First-principles data

## CH3CHC(O)CHCCHCHC on Ru(0001)
rev-vdW-DF2 results
minimum bond length from adsorbed-species carbon to surface ruthenium: 1.99 angstrom
minimum bond length from adsorbed-species oxygen to surface ruthenium: 2.07 angstrom
largest C-C bond length inside the adsorbate: 1.51 angstrom
internal C-O bond length of the adsorbate: 1.33 angstrom